Calculated properties

compound & symmetry & case & functional & remark & result \\
\hline
Sn$_3$STe$_2$ & Cm & - & r2SCAN+rVV10 & - & calculated smallest valence-to-conduction band gap at the same k-point 0.158 eV \\
SrNiSn$_2$Si & I4mm & - & PET-OMat-S (machine-learned potential) & - & modulus of rigidity (Hill average) 30.55 GPa; Young's modulus (Voigt–Reuss–Hill average) 79.29 GPa; single-crystal elastic constant C11 97.72 GPa; single-crystal elastic constant C12 48.26 GPa; single-crystal elastic constant C13 47.27 GPa; single-crystal elastic constant C33 106.5 GPa \\
BeCd$_4$Se$_2$Te$_3$ & Cm & - & SevenNet-l3i5 (machine-learned potential) & - & average volume per atom 30.8 A^3/atom \\
InAlGa2Se6 & Cm, #8 & - & rMS-RPBEl & - & average volume per atom 24.5 A^3/atom \\
RuZn$_6$ & Fm-3m & - & HSE06 hybrid DFT & - & electronic density of states near the Fermi level (within about 0.2 eV) 0.327 states/eV per atom \\
SiGeS2Se2 & P21 & - & PET-OMAD-S+D3(BJ) (machine-learned potential) & - & ΔH$_f$ -0.43 eV per atom \\
Co$_2$NiGe$_2$ & R3m & - & optPBE-vdW & - & electronic density of states near the Fermi level (within about 0.2 eV) 0.522 states/eV per atom \\
CuAuHgSiSe$_4$ & I-4 & - & DFT-LDA & doubtful: the cell and its end members may not have kept one structure & ΔH$_{mix}$ relative to Cu$_2$HgSiSe$_4$ (I-42m) and Au$_2$HgSiSe$_4$ (I-42m) -1.779 meV atom⁻¹ \\
SrZnCl4 & I41/a & - & r2SCAN meta-GGA & - & ΔH$_f$ -2.12 eV per atom \\
Zr$_2$Co$_2$Ag & Immm & (001)-plane biaxial strain: -0.75% & TM & - & net magnetic moment μ 0.15 μB/atom \\
Sb$_2$TlO$_4$F & C2/m & - & DFT (PBEsol) & - & avg. NN distance at the Sb site (8 neighbors) 2.489 Å \\
SrSn$_2$Te$_3$ & P-3m1 & - & HSE06 hybrid DFT & - & calculated smallest valence-to-conduction band gap at the same k-point 1.069 eV \\
BaRh$_3$Ge$_2$ & P6/mmm & - & r2SCAN+SOC & - & average volume per atom 18.3 A^3/atom \\
CaCd$_3$O$_4$ & Pmmm & - & r2SCAN meta-GGA & - & average electron effective mass 0.20 m₀ \\
Ti$_4$ZnInP$_2$ & P-6m2 & - & MACE-MPA-0 (machine-learned potential) & - & ΔH$_f$ -0.63 eV per atom \\
niobium diphosphide & Immm & - & r2SCAN+rVV10 & - & electronic density of states near the Fermi level (within about 0.2 eV) 0.143 states/eV per atom \\